Computed values

* the gas-phase dissociation SiCl(NH2)3 → Si(NH2)3 + Cl: r2SCAN-D4//ωB97X-D3(BJ) (remark: not checked against measurements) bond dissociation energy at 0 K 4.98 eV
* MoOCl4 adsorbed on amorphous SiO2 with 2.1 OSiMe3 and 2.1 OH per nm², coverage 0.69 per nm², intact: r2SCAN+rVV10 (remark: not checked against measurements; one small patch, and a learned potential made the glass; the surface is metastable, as it has a lower form) E_ads (negative for stable adsorption) -0.60 eV
* amorphous Si3N4 surface with 4.3 NH2 and 4.3 NH groups per nm², surface N atom (bonded to H and 2 Si, and to Al of the adsorbate; 0.9 Å below the adsorbate-free surface's top heavy atom) beside intact adsorbed AlMe2Cl, coverage 0.86 per nm²: HSE06 ΔSCF on r2SCAN+rVV10 geometries (remark: its lab check passed, but had no case like this; one small patch, and a learned potential made the glass; the surface is metastable, as it has a lower form) N 1s BE (vs. E_vac of the adsorbate-free surface, one-point calibration to experiment) 402.29 eV, N 1s core-level shift with respect to the substrate line 1.21 eV
* the aqueous oxidation of the Si-Si bond of SiH(OSiH3)(SiH3)-SiH3 (a cluster model of silicon's native oxide) by HO2⁻, 3 further explicit waters, etchant at 1 mol/L, multistep oxidation: LC-ωPBE-D3(BJ)/SMD//B3LYP-D4 (remark: this method missed its lab check) overall free-energy barrier ΔG‡ (25 °C, largest climb from the reactants or any earlier minimum) 36.7 kJ mol⁻¹, per-bond log10 TST rate (rate in s⁻¹) for 1 M etchant at T = 25 °C 6.4
* bare Si(100), with buckled dimers (p(2×2)), etch step CH3Cl(g) → CH3 (on 1 Si) + Cl (on 1 Si) (CH3Cl breaking its C-Cl bond), 1.18 nm² cell: r2SCAN+rVV10 difference in zero-point energy between the transition state and the adsorbed state (TS minus adsorbed) -0.04 eV, zero-point correction to the apparent activation barrier, measured from the separated reactants 0.00 eV, ZPE correction to the adsorption energy before reaction 0.04 eV, ZPE(product) − ZPE(separated reactants) 0.00 eV
* fluorinated silica glass (SiOF) at 7 at.% F (simulated as Si36F8O68), reaction Si-O + HCl → Si-Cl + H-O of one molecule with one Si-O bond, mean over 3 typical bonds: PBE0-D3(BJ) on r2SCAN+rVV10 geometries (remark: barely checked against measurements; the glass is a bond-switching model; probably about 0.2 eV too low, to judge by coupled cluster on molecules; at some sites the attacked bond doesn't fully break) relative TS energy ΔE_TS (w.r.t. the gas-phase reactant and guest-free glass) 1.72 eV, activation energy E_a from the lowest-energy pre-reaction state at the bond 1.64 eV
* *Si2Cl6 → *SiCl2SiCl3 + *Cl on NbSi2(10-12) (Si-terminated): RPBE//rev-vdW-DF2 (remark: the reactant is unbound in this method, so this means little) forward activation barrier from the adsorbed reactant 0.71 eV
* fluorinated (111) surface of cubic bixbyite In2O3, 3.4 F atoms/nm², reaction In(Me2amd)2* + F* → In vacancy + InF(Me2amd)2(g) (Me2amd = N,N'-dimethylacetamidinate) at a top In atom (originally bonded to 3 O and 3 F), 1.78 nm² cell: ωB97M-V//r2SCAN+rVV10 (remark: not checked against measurements; a state may be metastable) energy cost of releasing the etch product from the surface into the gas phase 5.42 eV
* gaseous MoClBr4, name: tetrabromochloromolybdenum: binary-encounter-Bethe (BEB) theory on Hartree-Fock orbitals with an ωB97M-V threshold (remark: not checked against measurements; its ionization threshold is unsure; Hartree-Fock's electronic state may differ from DFT's) electron-impact total ionization cross section (TICS) at 70 eV 21.8 Å², electron-impact total ionization cross section (TICS) at 100 eV 20.7 Å², electron-impact total ionization cross section (TICS) at 200 eV 15.8 Å², electron-impact total ionization cross section (TICS) at 500 eV 9.04 Å², electron-impact total ionization cross section (TICS) at 1000 eV 5.41 Å²
* H-passivated Ge(111), reaction H* + H* → H2(g) (recombinative desorption) at two neighbouring top atoms (Ge-H and Ge-H), 1.25 nm² cell: r2SCAN+rVV10 (remark: this method missed its lab check on barriers) forward reaction barrier, E_a,fwd 1.77 eV, energy barrier of the reverse surface reaction, from adsorbed products 0.14 eV
* Pt(111) with a terrace F coverage of 0.9 nm⁻², etch step *PtF4 + *F → PtF5(g) (the Pt is an adatom, and takes F from the terrace), 1.07 nm² cell: RPBE//r2SCAN+rVV10 (remark: not checked against measurements; its electronic state is in doubt; the initial surface has a lower form; the open-shell product is less sure) reaction energy to the separated products 1.99 eV
* anatase TiO2 with 1 Mg for Ti and 1 interstitial Mg in 16 formula units, lowest arrangement found, stress-free, space group Pmm2, the ideal anatase cell's axes a ≤ b: LDA (remark: the same calculation in r2SCAN+rVV10 missed its lab check; the cell is polar, so this may be a frozen ferroelectric's response) polar soft-mode frequency ω_SM along a 67 cm⁻¹, b-axis soft-mode frequency 172 cm⁻¹, soft-mode frequency (E ∥ c) 351 cm⁻¹, soft-mode fraction of the ionic dielectric constant along a 0.12, Δε_soft/ε_ion along b 0.19, fractional soft-mode contribution to ε_ion along c 0.60